compound; system; theory; remark; result
bare W(110); "reaction Mo(NMe2)4 → C8H23MoN4* + H* (by C-H scission; Mo(NMe2)4 = tetrakis(dimethylamido)molybdenum) at a full inhibitor layer of bis(dimethylamino)dimethylsilane (bound by SiMe2(NMe2)2 → SiC4H12N* + C2H6N*; 1.3 per nm²), 1.48 nm² cell"; r2SCAN+rVV10; -; "d(C–H) of the reacting pair at the TS 1.73 Å; d(H–W) of the reacting pair at the TS 1.92 Å; d(C–W) of the reacting pair at the TS 2.66 Å"
bare Ru(0001); "reaction Ru(dmbd)(CO)3 → C9H9O3Ru* + H* (by C-H scission; Ru(dmbd)(CO)3 = tricarbonyl(2,3-dimethylbutadiene)ruthenium) at a full inhibitor layer of ethanol (bound by EtOH → C2H5O* + ½ H2; 5.7 per nm²), less one molecule per cell,, 1.57 nm² cell"; r2SCAN+rVV10; "an unconfirmed saddle; the inhibitors move aside, over an unknown barrier"; "d(C–H) of the reacting pair at the TS 1.57 Å; d(H–Ru) of the reacting pair at the TS 1.67 Å; d(C–Ru) of the reacting pair at the TS 2.14 Å"
bare Cu(111) surface; "reaction Hf(NEtMe)4 → C12H31HfN4* + H* (by C-H scission; Hf(NEtMe)4 = tetrakis(ethylmethylamido)hafnium) at a full inhibitor layer of ethanol (bound by EtOH → C2H5O* + ½ H2; 4.7 per nm²), less one molecule per cell,, 1.48 nm² cell"; r2SCAN+rVV10; -; "d(C–H) of the reacting pair at the TS 2.09 Å; d(H–Cu) of the reacting pair at the TS 1.72 Å; d(C–Cu) of the reacting pair at the TS 3.04 Å"